First-principles data

compound; space group; case; theory; remark; isotropic ²⁹Si hyperfine parameter A_iso [MHz]; b(²⁹Si) (A∥ = a + 2b) [MHz]
4H-SiC; -; technetium substituting for silicon, 4H polytype, charge 0, spin 1/2, on the quasi-cubic site of Si, about C1 symmetry, nucleus: Si with 4 C at 1.87 to 1.89 Å, 3.12 Å from the atom with the most spin; HSE; the isotropic part lacks core polarization; -36.2; -3.07
diamond cubic Si; Fd-3m; platinum substitutional adjacent to a sulfur substitutional, charge 0, spin 1, about C3v symmetry, nucleus: Si with 4 Si at 2.36 Å, 5.94 Å from the atom with the most spin, mean of 6 alike; PBEsol on HSE06 geometries; "the ground state is unsure; a mean over unlike nuclei or directions; not a gapped ground state in this method; sensitive to the k-mesh; rough, as it's sensitive to the k-mesh; the isotropic part lacks core polarization"; -13.3; -1.23